With HSE06, we obtain for the vacancy–Si complex (v_Ga–Si_Ga) in wurtzite GaN (charge 0, spin 1, about C1 symmetry, nucleus: N with 3 Ga at 1.91 to 1.93 Å, 3.6 Å from the atom with the most spin) (remark: the ground state is unsure) a smallest-magnitude principal value of the ¹⁴N hyperfine tensor of -0.65 MHz, an intermediate-magnitude principal value of the ¹⁴N hyperfine tensor of -0.79 MHz, a ¹⁴N hyperfine A-tensor eigenvalue with the largest absolute value of 57.0 MHz and a core-polarization contribution to the ¹⁴N isotropic hyperfine coupling constant of -19.6 MHz.
Calculations on the vacancy–B complex (v_N–B_Si) in beta-Si₃N₄ (P6₃/m, hexagonal) (charge +1, spin 1/2, on the N site with 3 Si at a mean 1.73 Å, about Cs symmetry, nucleus: N with 3 Si at 1.73 to 1.75 Å, 3.36 Å from the atom with the most spin, mean of 2 alike) with HSE06 (remark: this charge is never the stable one) yield a smallest-magnitude principal value of the ¹⁴N hyperfine tensor of 0.17 MHz, an intermediate-magnitude principal value of the ¹⁴N hyperfine tensor of 0.18 MHz, a ¹⁴N hyperfine A-tensor eigenvalue with the largest absolute value of 2.97 MHz and a core-polarization contribution to the ¹⁴N isotropic hyperfine coupling constant of -0.79 MHz.
With HSE06, we obtain for interstitial C in wurtzite AlN (P63mc) (charge 0, spin 1, about Cs symmetry, nucleus: N with 4 Al at 1.88 to 1.92 Å, 2.9 Å from the atom with the most spin) (remark: the ground state is unsure) a smallest-magnitude principal value of the ¹⁴N hyperfine tensor of 6.60 MHz, an intermediate-magnitude principal value of the ¹⁴N hyperfine tensor of 6.64 MHz, a ¹⁴N hyperfine A-tensor eigenvalue with the largest absolute value of 10.0 MHz and a core-polarization contribution to the ¹⁴N isotropic hyperfine coupling constant of -0.91 MHz.